Computed values

amorphous form of InGaZnO<sub>4</sub>, Ga atom (bonded to 5 O; 3.77 Å from the defect) at an O vacancy (charge +2; the missing O was bonded to 1 Ga and 2 Zn; nearest metals Zn at 2.3 Å, Zn at 3.0 Å, Ga at 3.4 Å, Zn at 3.5 Å and Ga at 3.6 Å); r2SCAN (remark: not checked against measurements; a learned potential made the glass; includes a lasting rearrangement of the glass; without the cell's charged background, about 0.2 eV higher per unit of positive charge; with the core hole its sign may differ); initial-state Ga 1s binding-energy shift (relative to its element's mean in the defect-free film) 0.23 eV; initial-state Ga 1s binding-energy shift (relative to the same atom without the defect) 0.11 eV